Crystal, Space group, Functional, Bulk modulus [GPa]
In2Ga3AlP6 (indium gallium aluminum phosphide), #8, GFN1-xTB (tight binding), 71
GeSiO4, #47, rigid-ion Morse (force field), 293
Tl2ClBr, R-3m, DFT (PBEsol), 23
Al5GaP3As3, P31m, DFT (PBE), 73